DFT results

reaction SiH3CH3* → CH3* + SiH3* on Si-terminated NiSi2(111) precovered with 5.2 CH3 per nm², lateral cell area: 1.15 nm²
functional: RPBE//rev-vdW-DF2
remark: not checked against measurements
reaction energy for separately adsorbed reactants and products: 0.15 eV

In₂O₃ in the amorphous phase, In atom (bonded to 6 O at 2.12 to 2.26 Å), quenched structure 5, no defects
functional: r2SCAN with semicore states
remark: such values missed their lab check, which had only other elements; a learned potential made the glass
C_Q (e²qQ/h) of ¹¹⁵In: 211 MHz

C–N bond scission of adsorbed CN to C* and N* on Ir(100)
functional: harmonic transition-state theory on RPBE//rev-vdW-DF2
log10 of the forward rate constant in s⁻¹ at 200 °C: -2.9
log10 of the forward rate constant in s⁻¹ at 300 °C: -0.1
log10 of the forward rate constant in s⁻¹ at 400 °C: 1.8
300 °C reverse rate constant per site at unit coverages, log10(k/s⁻¹): -1.0

the reaction H2O* → OH* + H* on Rh(111) precovered with 3.0 PF3 per nm², 1.01 nm² cell
functional: harmonic transition-state theory on rev-vdW-DF2
remark: this method missed its lab check on clean surfaces' barriers
log10 of the forward rate constant in s⁻¹ at 200 °C: 3.7
log10 of the forward rate constant in s⁻¹ at 300 °C: 5.2
log10 of the forward rate constant in s⁻¹ at 400 °C: 6.3
300 °C reverse rate constant per site at unit coverages, log10(k/s⁻¹): 5.4
log10 of the reactive uptake coefficient at 300 °C, excluding site blocking by the layer: -5.4